Computed values

optB88-vdW run on ordered Ga0.5Al0.5P (P-4m2, #115), biaxially strained by +3.6% in the (110) plane finished: harmonic average of the effective mass of holes over crystal directions = 0.235 m0, strain energy = 20.49 meV atom⁻¹, ⟨σ_∥⟩ (tension positive) = 4.080 GPa
PBEsol run on ordered Ga0.75Al0.25P (P-43m, #215), constrained to the Ga3AlAs4 lattice finished: harmonic average of the effective mass of holes over crystal directions = 0.183 m0
PBEsol+D3(BJ) run on zinc-blende CdSe (F-43m, #216), biaxially strained by +0.8% in the (111) plane finished: harmonic average of the effective mass of holes over crystal directions = 0.136 m0; vs experiment: unstrained CdSe (P63mc): hole mass 0.6 m_e
PBE+SOC run on rock-salt SSr, shear strain of +4.5% between the [001] and [110] directions finished: harmonic average of the effective mass of holes over crystal directions = 0.553 m0
r²SCAN+rVV10 run on GaAlSb2 (I-42d) finished: harmonic average of the effective mass of holes over crystal directions = 0.140 m0
PBE run on griceite (FLi), +1.5% [001] uniaxial strain, lateral dimensions fixed (remark: doubtful) finished: harmonic average of the effective mass of holes over crystal directions = 2.354 m0
rev-vdW-DF2 run on ordered Ga0.5Al0.5N (R3m, #160), biaxially strained by +1.6% in the (0001) plane finished: harmonic average of the effective mass of holes over crystal directions = 0.475 m0, strain energy = 7.660 meV atom⁻¹, ⟨σ_∥⟩ (tension positive) = 6.872 GPa
revPBE+D3(BJ) run on zinc-blende CdTe (F-43m), -3% uniaxial strain along [111] finished: harmonic average of the effective mass of holes over crystal directions = 0.197 m0; vs experiment: unstrained CdTe (zincblende, F-43m): hole mass 0.75 m_e (300 K)
PBE run on 3C-CSi, biaxially strained by +0.5% in the (001) plane finished: harmonic average of the effective mass of holes over crystal directions = 0.490 m0, strain energy = 0.630 meV atom⁻¹, ⟨σ_∥⟩ (tension positive) = 2.096 GPa; vs experiment: unstrained CSi (3C, F-43m): hole mass 0.45 m_e
PBE+D3 run on ordered RbI0.25Cl0.75 (Pm-3m, #221) finished: harmonic average of the effective mass of holes over crystal directions = 1.395 m0, enthalpy of mixing ΔH_mix from the Fm-3m end members RbCl and RbI = 34.45 meV atom⁻¹
PBEsol run on AlBP2 (P-4m2, #115) finished: harmonic average of the effective mass of holes over crystal directions = 0.313 m0, G_VRH = 74.60 GPa, E_VRH = 184.2 GPa, elastic stiffness constant C11 = 223.4 GPa, elastic stiffness constant C12 = 32.63 GPa
PBEsol run on PbZnS2 (lead zinc sulfide) (P-4m2, #115) finished: harmonic average of the effective mass of holes over crystal directions = 0.562 m0